Compound & Space group & Functional & Remark & Highest phonon wavenumber at q = 0 (without LO–TO splitting) [cm⁻¹] \\
\hline
AgIrS$_{2}$O$_{8}$ & C2/m, No. 12 & r²SCAN & has imaginary modes; without LO-TO splitting & 1283 \\
Ag7RhF12 & R-3 & r²SCAN & has imaginary modes; without LO-TO splitting & 511 \\
WV$_{2}$Se$_{4}$S$_{2}$ & P3m1, No. 156 & r2SCAN+rVV10 & has imaginary modes; without LO-TO splitting & 422 \\
CaBi$_{6}$O$_{20}$P$_{4}$ & P$\bar{1}$, No. 2 & r²SCAN & without LO-TO splitting & 1062 \\
Cr$_{3}$Ca$_{5}$O$_{12}$Cl & P6$_{3}$, No. 173 & r2SCAN+U & without LO-TO splitting & 944 \\
Chevrel-phase Mo$_{3}$S$_{4}$ & - & r²SCAN & without LO-TO splitting & 406 \\
Zr$_{3}$HfC$_{4}$ & Pm$\bar{3}$m, No. 221 & r²SCAN & without LO-TO splitting & 559 \\
alpha-Cr$_{2}$SrO$_{4}$ & - & r2SCAN+U & without LO-TO splitting & 667 \\